First-principles data

Within r2SCAN, Zr2FeCo (space group Fm-3m, #225) is found to have an average partial charge on zirconium by Bader partitioning of 1.31 e, an average partial charge on iron by Bader partitioning of -1.31 e and an average partial charge on cobalt by Bader partitioning of -1.30 e. Within r2SCAN, Dy3Ga2 (space group I4/mcm, #140) is found to have an average partial charge on dysprosium by Bader partitioning of 1.30 e and an average partial charge on gallium by Bader partitioning of -1.95 e. NaIrH2Cl8 (space group C2/m, #12) was studied in r²SCAN+rVV10, where its average partial charge on sodium by Bader partitioning equals 0.88 e, its average partial charge on iridium by Bader partitioning equals 1.39 e, its average partial charge on hydrogen by Bader partitioning equals 0.36 e and its average partial charge on chlorine by Bader partitioning equals -0.37 e. LiN3 (space group C2/m, #12) was studied in r2SCAN, where its average partial charge on lithium by Bader partitioning equals 0.91 e and its average partial charge on nitrogen by Bader partitioning equals -0.30 e.